First-principles data

G0W0 from r²SCAN, before the exciton gives Si5As3H (C2/m, no. 12) a calculated G0W0 band gap without excitonic effects of 1.81 eV.
G0W0 from r²SCAN, before the exciton predicts that alpha-GaPO4 (P3121) has a calculated G0W0 band gap without excitonic effects of 8.31 eV.
G0W0 from r²SCAN, before the exciton gives hexagonal ZnS a calculated G0W0 band gap without excitonic effects of 3.75 eV.
G0W0 from r²SCAN, before the exciton predicts that CaTiSiO5 (C2/c) has a calculated G0W0 band gap without excitonic effects of 5.35 eV.
G0W0 from r²SCAN, before the exciton gives CsBr3 (Pnma, no. 62) a calculated G0W0 band gap without excitonic effects of 4.54 eV.
G0W0 from r²SCAN, before the exciton predicts that NaBa2O4B (C2/c, no. 15) has a calculated G0W0 band gap without excitonic effects of 4.88 eV.
G0W0 from r²SCAN, before the exciton gives Tl3VO4 (Imm2) a calculated G0W0 band gap without excitonic effects of 3.83 eV.
G0W0 from r²SCAN, before the exciton predicts that matlockite-type BaHCl has a calculated G0W0 band gap without excitonic effects of 5.75 eV.
G0W0 from r²SCAN, before the exciton gives InZn2NaSe4 (R-3m, no. 166) a calculated G0W0 band gap without excitonic effects of 2.27 eV.
G0W0 from r²SCAN, before the exciton gives WCa2PN5 (Cc, no. 9) a calculated G0W0 band gap without excitonic effects of 3.84 eV.
G0W0 from r²SCAN, before the exciton gives K2Si4O9 (P63/m) a calculated G0W0 band gap without excitonic effects of 8.26 eV.
G0W0 from r²SCAN, before the exciton predicts that SnRb2Cl6 (Fm-3m, no. 225) has a calculated G0W0 band gap without excitonic effects of 5.35 eV.
G0W0 from r²SCAN, before the exciton gives TiO2-II (Pbcn, no. 60) a calculated G0W0 band gap without excitonic effects of 4.21 eV.
G0W0 from r²SCAN, before the exciton gives Li2SeO4·H2O (P21, no. 4) a calculated G0W0 band gap without excitonic effects of 8.30 eV.
G0W0 from r²SCAN, before the exciton predicts that orthorhombic SrSnO3 (Pnma) has a calculated G0W0 band gap without excitonic effects of 4.20 eV.
G0W0 from r²SCAN, before the exciton gives TaLi3Se4 (P-43m, no. 215) a calculated G0W0 band gap without excitonic effects of 4.61 eV.